A 2D slab of MgSnGe₄O₆ was studied in HSE06 (remark: doubtful: it includes the strain energy of another functional's geometry), where its ΔE_mix vs. isostructural 2D MgSn₅O₆ and 2D MgGe₅O₆ equals -0.912 meV per atom. Within MACE-MPA-0 (machine-learned potential), a 2D slab of MgSn₄GeO₆ (remark: doubtful: the cell and its end members may not have kept one structure) is found to have a ΔE_mix vs. isostructural 2D MgSn₅O₆ and 2D MgGe₅O₆ of -0.802 meV per atom.